According to RPBE//rev-vdW-DF2, the SiH2N(C(CH3)(NCH(CH3)2))(CH(CH3)2) adsorbate on the Co/Si-terminated CoSi(100) slab (remark: the same calculation in rev-vdW-DF2 missed its lab check) has a formation energy (against CH4(g), NH3(g), SiH4(g) and H2(g)) of 7.99 eV. According to HISS, the O-site N dopant in a-InGaZnO4 (3 K/ps quench) (at an O site originally bonded to Ga at 1.88 Å, Zn at 2.02 Å, Zn at 2.10 Å, In at 2.29 Å, Fermi level at the conduction band minimum, against ½N2 and ½O2) (remark: a learned potential made the glass; not checked against measurements, and a related check on crystals missed; one site in one model; includes a lasting rearrangement of the glass) has a formation energy (charge +1) of 5.42 eV. At the r2SCAN+rVV10//rev-vdW-DF2 level, Ni(CH2CHCH2)Cp adsorbed on Ni/Si-terminated NiSi(010) (axes b < a < c) (remark: the same calculation in rev-vdW-DF2 missed its lab check) shows a formation energy (against Ni(CH2CHCH2)Cp(g)) of -2.52 eV and a formation energy (against Ni(s), CH4(g) and H2(g)) of 8.38 eV. According to rev-vdW-DF2, Ti(N(CH3)2)2(NH) adsorbed on N/Ti-terminated TiN(100) (remark: this method missed its lab check) has a formation energy (against Ti(s), CH4(g), NH3(g) and H2(g)) of 0.36 eV. According to r²SCAN, O at an interstitial site in amorphous In-Ga-Zn oxide (In:Ga:Zn = 3:1:2 at. ratio) (at a site where it rests at charge 0 as a peroxide ion, with O bonded to Ga at 1.92 Å, Zn at 1.98 Å, and O bonded to Ga at 2.02 Å, Ga at 2.09 Å, Fermi level at the conduction band minimum, against ½O2) (remark: a learned potential made the glass; not checked against measurements, and a related check on crystals missed; one site in one model) has a formation energy (charge 0) of 0.71 eV and a formation energy (charge -2) of -0.19 eV. According to rev-vdW-DF2, CCN(ads) on RhAl(110) with Al/Rh termination (remark: this method missed its lab check) has a formation energy (against CH4(g), NH3(g) and H2(g)) of 4.77 eV. According to r2SCAN+rVV10//rev-vdW-DF2, Ru(CH3C(O)CHC(CH2)O)(acac)(CO)2 adsorbed on Ru(0001) precovered with 15.7 Si per nm² (1.59 nm² cell, acac: acetylacetonate) (remark: the same calculation in rev-vdW-DF2 missed its lab check on clean surfaces; an adsorbed state may be short-lived; the search may have missed a lower arrangement of the layer) has a formation energy (against Ru(s), CH4(g), H2O(g) and H2(g)) of 12.61 eV and a change in adsorption energy from the clean surface (positive if weaker) of 1.19 eV. At the optB88-vdW//rev-vdW-DF2 level, cyclo[C(CHCH)CHCHCHCHCH] adsorbed on Mo(110) (remark: the same calculation in rev-vdW-DF2 missed its lab check) shows a formation energy (against CH4(g) and H2(g)) of 5.48 eV.